First-principles data

According to PBE+D3(BJ), the neutral Se_{W} defect (site 1 of 2) in orthorhombic TaW₂MoSe₈ in Pmm2 (24-site supercell, all Δμ = 0 relative to the elemental phases) has an E_f of 3.6 eV.
According to vdW-DF-cx, orthorhombic CaGa in Cmcm has a calculated band gap of 0.0 eV.
At the PBEsol level, the (110) surface of Heusler ScCu2In in Fm-3m (11.2 Å film) shows a surface energy γ of 1.5 J/m^2.
According to HSE06@PBE, the neutral As_{Al} defect (site 2 of 2) in orthorhombic GaAl₄As₅ in Imm2 (30-atom host supercell) has a calculated max. energy gap near E_F of 0.924 eV and a calculated E_gap (HOMO-LUMO) of 0.924 eV.
At the PBEsol level, the (010) facet of monoclinic PtPdTe₄ in C2/m (t_film = 8.1 Å) (remark: doubtful) shows a DOS within ~0.2 eV of E_F of 0.544 states/eV per atom.
At the PBEsol level, the neutral V_{S} defect (site 2 of 3) in trigonal Hf₂S₃Se in P3m1 (24-atom host supercell) (remark: doubtful: the moment doesn't fit the electron count, so bands are partly filled on this k-mesh) shows a total spin moment per cell of 1.137 Bohr magnetons and a maximum local spin moment of 0.089 Bohr magnetons.
According to LDA, orthorhombic In₃Al₅As₈ in Amm2 has an enthalpy of formation of -0.4 eV per atom.
At the WC level, a neutral P vacancy (site 2 of 3) in InAl4P3As2 in Cm (30-atom cell) (remark: doubtful) shows a total spin moment per cell of 0.332 Bohr magnetons and a maximum local spin moment of 0.029 Bohr magnetons.